Calculated properties

Q: What does LC-ωPBE-D3(BJ)/SMD//B3LYP-D4 with no outer waters and a literature proton hydration energy give for the dissociation step [In(SO₄)(H₂O)₅]⁺ = [In(SO₄)(OH)(H₂O)₄] + H⁺ (aqueous) (ligand, in any protonation state: sulfate) (remark: the same calculation in ωB97M-V/SMD missed its lab check; the method's mean absolute error on like measurements is 4.1 log units)?
A: The acid dissociation constant (pKa) at 25 °C is 3.1.

Q: What does LDA + Kubo-Greenwood on PBEsol geometries give for O atoms randomly occupying interstitial sites in Rh (Fm-3m) (2.9 defects per 100 lattice sites, static lattice, directionally averaged) (remark: not checked against measurements)?
A: The electrical resistivity in the T → 0 limit is 10.8 uOhm cm and the residual electrical resistivity normalized by defect concentration is 3.7 μΩ cm per % of sites.

Task: estimate the r2SCAN+rVV10 on rescaled PBEsol geometries result for the (501) surface plane of RuAl (Pm-3m) (unreconstructed, vicinal to Al-ended (100), second lowest-energy edge termination in PBEsol at midway chemical potentials, whose least coordinated atom is Al with 8 neighbours, with 0.5 fewer Al atoms per period than the crystal and its terraces would have) (remark: not checked against measurements).
Answer: workfunction 3.77 eV

Task: estimate the r²SCAN result for (0001) cleavage through a layer of interstitial O in Ru (P6₃/mmc) (oxygen sheet concentration 3.95/nm², equivalent to 1 in every 4 primitive planar cells, neutral supercell, split at an interlayer distance of 2.13 Å) (remark: not checked against measurements).
Answer: change in unrelaxed cleavage energy per O atom with respect to the pristine crystal -2.71 eV, peak tensile stress in unrelaxed cleavage 34.7 GPa and relative shift of the maximum traction from the pure-crystal value -12.5 %